Calculated properties

Within r2SCAN, Ta4NbSe4 (space group I4/m) is found to have a heat of formation of -0.6 eV per atom.
Within r2SCAN, Ga substituting for Co (next to 4 Co, 4 Pd and 4 Pt) in Co4Pt3Pd (space group P4/mmm) (6.25% Ga) is found to have a near-Fermi-level density of states (DOS, window half-width ≈ 0.4 eV) of 0.790 states/eV per atom, a spin polarization around the Fermi energy of -61.74 %, a M_tot per cell of 36.36 μB and a highest spin moment of any atom of 2.220 μB.
Within r2SCAN+D3(BJ), a 2D sheet of monoclinic Ga3 In3 Se1 Te5 (space group Cm) (1L nanosheet) is found to have a heat of formation of -0.4 eV per atom.
A (1 0 0)-oriented surface of tetragonal As1 Pt3 Y1 (space group I4mm) (6.0 Å thick film) was studied in LDA, where its vacuum work function equals 4.5 eV.